DFT results

monoclinic (P21/c) ZrO2 where Sc occupies 3.12% of the cation sites and F occupies 1.56% of the anion sites, fully relaxed, single Zr31ScO63F SQS by r²SCAN+rVV10 (remark: not checked against measurements) => total energy relative to the ferroelectric orthorhombic phase (Pca21) -32.9 meV per formula unit
free-standing (011) slab of polar orthorhombic (Pca21) ZrO2 with 8 cation layers, polar axis c, in-plane lattice relaxed, with areas as cut, with 1 × (OH⁻ added on the positive face and H⁺ added on the negative face) per 38 Å² cell by r²SCAN+rVV10 (remark: not checked against measurements) => mean cation–anion bond length in cation layer 1 (numbered from the positively polarized face) 2.087 angstrom, mean cation–anion bond length in cation layer 2 (numbered from the positively polarized face) 2.138 angstrom, mean cation–anion bond length in cation layer 3 (numbered from the positively polarized face) 2.150 angstrom, mean cation–anion bond length in cation layer 4 (numbered from the positively polarized face) 2.144 angstrom, mean cation–anion bond length in cation layer 5 (numbered from the positively polarized face) 2.142 angstrom, mean cation–anion bond length in cation layer 6 (numbered from the positively polarized face) 2.141 angstrom
zinc monoxide, F_O–Cu_Zn center, charge 0, atom: F with 3 Zn at 2.06 to 2.08 Å, part of the defect by PBEsol ΔSCF on r²SCAN geometries (remark: such values missed their lab check, which had only other elements) => F 1s core-level binding energy shift relative to substitutional F on the O site in charge state +1 -0.68 eV
single Cl-for-O substitution in an amorphous oxide with cation composition In:Ga:Zn = 5:1:6 by HSE06 (remark: a learned potential made the glass; not checked against measurements; some sites trap no further electrons; some of its traps are shallow in r2SCAN, and may ionise in a larger cell) => σ[ε(+1/-1)], site-to-site 0.40 eV
amorphous Al2O3 with 7.2 OH per nm², reaction SiMe3(OMe) → SiMe3* + OMe* (SiMe3(OMe) = methoxytrimethylsilane), 1.11 nm² cell by ωB97M-V//r²SCAN+rVV10 (remark: not checked against measurements; one patch of a glass that a learned potential made; the product is barely a minimum; the slab has a lower form) => E(adsorbed products) − E(separated reactants) -0.13 eV
gaseous W(PF3)2⁺, quartet, cation of: bis(trifluorophosphine)tungsten by ωB97X-D3(BJ) (remark: a ground state's spin is unsure) => Hirshfeld charge on W 0.53 e, Hirshfeld charge on each trifluorophosphine ligand 0.24 e, Hirshfeld spin density on W 2.70, Hirshfeld spin population on each trifluorophosphine ligand 0.15
isolated Ar⁰–Cd⁰ atom pair, lowest-lying state found, classical elastic scattering, repulsive part of the interaction, vs. relative kinetic energy by scalar-relativistic LDA (remark: not checked against measurements; the basis may hold a barely bound electron too tightly) => cross section for momentum transfer at an energy of 3000 eV 0.655 Å²
gas-phase reaction Si(NHtBu)(OMe)3 → Si(NH2)(OMe)3 + Me2C=CH2 by PBE0-D3(BJ) (remark: not checked against measurements) => heat of reaction at 298 K (ΔH, negative if exothermic) 71.5 kJ mol⁻¹, ΔS_rxn at 298 K and 1 bar 195 J/(mol K)